First-principles data

crystal, symmetry, system, method, computed smallest direct gap [eV], experimental value
HgAu2SiS3Se, Cm, -, PBEsol+D3(BJ), 0.439, -
SrRbSb, P6_3/mmc, keeping the KSrSb lattice, SCAN+rVV10, 1.198, -
KHF2, C2/m, keeping the TlHF2 lattice, HSE06, 8.165, -
MgBr2, I-42d, -, GW (G0W0 from r²SCAN), 7.170, MgBr2 (P-3m1): band gap 8.2 eV